First-principles data

formula & space group & theory & remark & bulk over shear modulus & longitudinal sound speed [km/s] & transverse sound speed [km/s] & mean sound speed [km/s] & Debye temperature [K] & minimum lattice thermal conductivity [W/(m K)] & expt. \\
\hline
C6H16N2O6 & P21, no. 4 & r²SCAN+rVV10 & - & 2.82 & 4.70 & 2.31 & 2.59 & 386 & 1.3 & - \\
Y3AgAu2Zn2In & Amm2 & r2SCAN meta-GGA & metallic, and in good metals electrons carry most of the heat & 2.76 & 3.87 & 1.91 & 2.15 & 231 & 0.56 & - \\
Ga2SO9TeH2 & P21/m, no. 11 & r²SCAN+rVV10 & - & 1.95 & 4.80 & 2.65 & 2.95 & 393 & 1.1 & - \\
BiInZr4N2 & P-6m2, no. 187 & r2SCAN meta-GGA & metallic, and in good metals electrons carry most of the heat & 3.20 & 4.78 & 2.25 & 2.53 & 288 & 0.76 & - \\
Fe2Rh3Ir3 & Pmmm & r2SCAN meta-GGA & metallic, and in good metals electrons carry most of the heat & 1.89 & 5.56 & 3.10 & 3.45 & 430 & 1.1 & - \\
MgSe & Pmmn, no. 59 & r²SCAN+rVV10 & - & 2.58 & 3.94 & 1.99 & 2.23 & 219 & 0.48 & - \\
GaIr5Mg2B2 & P4/mbm, no. 127 & r2SCAN meta-GGA & metallic, and in good metals electrons carry most of the heat & 1.98 & 5.29 & 2.91 & 3.24 & 412 & 1.1 & - \\
Ba3Sr3NbO8 & R-3m & r2SCAN meta-GGA & metallic, and in good metals electrons carry most of the heat & 1.79 & 5.09 & 2.88 & 3.20 & 357 & 0.85 & - \\
Zn4Au2Cu3 & C2/m, no. 12 & r2SCAN meta-GGA & metallic, and in good metals electrons carry most of the heat & 4.16 & 4.00 & 1.71 & 1.93 & 240 & 0.72 & - \\
InAg2Ba3 & Cmmm, no. 65 & r2SCAN meta-GGA & metallic, and in good metals electrons carry most of the heat & 1.81 & 2.73 & 1.54 & 1.72 & 155 & 0.30 & - \\
Ca2SiO4 & P21/m, no. 11 & r2SCAN meta-GGA & - & 2.53 & 6.24 & 3.17 & 3.56 & 451 & 1.3 & - \\
SrIrSiN & P4/nmm & r2SCAN meta-GGA & metallic, and in good metals electrons carry most of the heat & 1.92 & 5.33 & 2.95 & 3.29 & 381 & 0.95 & - \\
wurtzite BP & - & r2SCAN meta-GGA & - & 0.97 & 11.6 & 7.66 & 8.39 & 1101 & 2.9 & BP (F-43m): Debye temperature 985 K \\
FeCuBaF7 & Cc, no. 9 & r²SCAN+U & - & 2.34 & 4.58 & 2.39 & 2.68 & 337 & 0.93 & - \\
PuF3 & P63/mmc, no. 194 & r2SCAN meta-GGA & - & 3.14 & 4.43 & 2.10 & 2.36 & 298 & 0.87 & - \\
CuLa3GeS7 & P63, no. 173 & r2SCAN meta-GGA & - & 1.90 & 4.83 & 2.69 & 2.99 & 314 & 0.70 & - \\